DFT results

Q: What does r2SCAN+rVV10 with HSE06 band edges give for a Cl-for-O substitution (ClO) in Sn3O4 (P2_1/c, no. 14) (Wyckoff position 4e at (0.23, 0.68, 0.5))?
A: The no-phonon line energy for hole trapping by the defect in charge state 0 is 2.09 eV, the relaxation energy for hole capture in charge state 0 is 0.45 eV, the mean energy of the phonons coupled to hole capture by a centre of charge 0 is 38 meV, the S (Huang–Rhys, lower bound) for h⁺ capture at q = 0 is 11.9, the classical barrier ΔEb for non-radiative hole capture in the 0 charge state is 1.49 eV and the photoluminescence peak energy for radiative recombination of a valence-band hole with the defect in charge state 0 is 1.64 eV.

Task: estimate the HSE06 result for a (112)-oriented CoCrO4 surface (Cmcm, no. 63) (O-terminated, with O, O and CrO beneath, from the bulk band edges).
Answer: E_vac − E_CBM 5.52 eV